Calculated properties

r²SCAN predicts that La5Ni6Al11 in Cmmm, no. 65 has a C_abs/V of a small sphere in water (400–700 nm) of 14 μm²/μm³ and a C_abs/V of a small sphere in water (700–1350 nm) of 3.7 μm²/μm³.
r²SCAN predicts that Li3Tm2ScSe6 in C2/m, no. 12 has a shortest Sc–Se distance of 2.73 Å, a shortest Li–Se distance of 2.78 Å and a shortest Tm–Se distance of 2.80 Å.
r²SCAN predicts that Ca2YNi9 in R-3m has a calculated electronic band gap of 0.00 eV.
r²SCAN predicts that ScNiRuGa in F-43m, no. 216 has a Drude plasma energy ħΩ_p of 2.86 eV, an RMS Fermi velocity of 4.47 ×10⁵ m/s and a ρ0 × λ of 30.7 ×10⁻¹⁶ Ω m².